Computed values

Task: estimate the r2SCAN+SOC result for VSnO₄ in I4₁md, No. 109.
Answer: net magnetization 0.2 Bohr magnetons per atom

Q: What does vdW-DF-C09 give for NiCrF₆ in R3̄, No. 148 (remark: not the ground state)?
A: The net magnetization is 0.5 Bohr magnetons per atom.

Task: estimate the SCAN result for MnCoNiTl in F4̄3m, No. 216 (on the lattice of MnCoNiSn).
Answer: net magnetization 1.4 Bohr magnetons per atom

Q: What does DFT (LDA) give for FeNi₂Cu in P4/mmm, No. 123 (on the lattice of FePd2Cu)?
A: The net magnetization is 1.0 Bohr magnetons per atom.